HSE06 hybrid DFT gives PuBrF2 (Cmcm) a calculated band gap of 3.35 eV. r2SCAN meta-GGA gives PtIn3Ga (C2/m) an interband ε2 (0.5 eV) of 102, an interband ε2 (0.75 eV) of 74, an interband ε2 (1 eV) of 56, an interband ε2 (1.25 eV) of 45, an interband ε2 (1.5 eV) of 36 and an interband ε2 (2 eV) of 26.